Compound; Case; Method; Remark; Result
oxygen vacancy in amorphous In–Zn–O (In:Zn = 1:5); mean across samples; r²SCAN + transition-state theory; "a learned potential made the glass; not checked against measurements"; "common logarithm of the defect's effective diffusion coefficient in cm² s⁻¹, 100 °C, EF = EC, trapping at charge 0 included -17.3; common logarithm of the defect's effective diffusion coefficient in cm² s⁻¹, 200 °C, EF = EC, trapping at charge 0 included -13.9; common logarithm of the defect's effective diffusion coefficient in cm² s⁻¹, 300 °C, EF = EC, trapping at charge 0 included -11.7; common logarithm of the defect's effective diffusion coefficient in cm² s⁻¹, 400 °C, EF = EC, trapping at charge 0 included -10.1"
gaseous CrO(OH); name: hydroxooxochromium; ωB97M-V//ωB97X-D3(BJ); -; "proportion of Cr 3d character in the extra electron's orbital in the optimised anion structure 45 %; proportion of O 2p character in the extra electron's orbital in the optimised anion structure 44 %; fraction of the excess-electron orbital not spanned by the occupied free-atom shells at the anion equilibrium geometry 11 %; root-mean-square orbital radius r_rms of the excess electron (relaxed anion) 1.4 Å"